Computed values

α-AlF3(01-12) at its sixfold site, reaction AlI* + F* + SiI4(g) → AlI2* + SiFI3(g) at a top Al atom (originally bonded to 6 F), 1.92 nm² cell by ωB97M-V//r²SCAN+rVV10 (remark: not checked against measurements; a state may be metastable) => reaction energy of the ligand's uptake 0.47 eV
HfF4(-111) facet, reaction Hf(acac)3* + F* + Sn(acac)2(g) → Hf(acac)4* + SnF(acac)(g) at a top Hf atom (originally bonded to 6 F), simulation cell with a 1.78 nm² cross-section parallel to the surface by rev-vdW-DF2//r²SCAN+rVV10 (remark: not checked against measurements; a state may be metastable; crowded by its periodic images) => reaction energy of the ligand's uptake 0.32 eV
amorphous SiO2 presenting 1.4 free OH per nm², reaction Si(tfac)2* + Htfac(g) → Si(tfac)3* + H* (on O) (tfac = trifluoroacetylacetonate) at a top Si atom (originally bonded to 4 O), simulation cell with a 1.45 nm² cross-section parallel to the surface by RPBE//r²SCAN+rVV10 (remark: not checked against measurements; a state may be metastable; another Si also takes a fifth neighbour, which the equation doesn't show; crowded by its periodic images; one patch of a glass that a learned potential made; the site is in a strained three-membered ring; the surface is metastable, as it has a lower form) => reaction energy of the ligand's uptake 0.57 eV
fluorinated monoclinic HfO2(-111) surface at a F coverage of 18.3 nm⁻², reaction Hf* + F* + Htfac(g) → Hf(tfac)* + HF(g) (tfac = trifluoroacetylacetonate) at a top Hf atom (originally bonded to 6 F; already out on the surface, 6.3 Å from its lattice site), on a reconstructed surface, cell area 1.31 nm² by HSE06-D3(BJ)//r²SCAN+rVV10 (remark: not checked against measurements; the surface has many rebuilt forms, and lower ones may exist; the surface is metastable, as it has a lower form) => reaction energy of the ligand's uptake -1.04 eV
GaF3(01-12) at its fivefold site, reaction Ga(OH)2* + F* + H2O(g) → Ga(OH)3* + HF(g) at a top Ga atom (originally bonded to 5 F), simulation cell with a 2.01 nm² cross-section parallel to the surface by RPBE//r²SCAN+rVV10 (remark: not checked against measurements) => reaction energy of the ligand's uptake 0.28 eV
α-Al2O3 (0001), clean surface, reaction AlCl3* + pyridine(g) → AlCl3(py)* (py = pyridine) at a top Al atom (originally bonded to 3 O), simulation cell with a 1.37 nm² cross-section parallel to the surface by r²SCAN+rVV10 (remark: not checked against measurements; a state may be metastable) => reaction energy of the ligand's uptake 1.11 eV